Computed values

DFT (LDA) gives monoclinic Al$_3$Ga$_2$Zr (space group C2/c) a DOS near E$_F$ (about ±0.4 eV) of 0.360 states/eV per atom.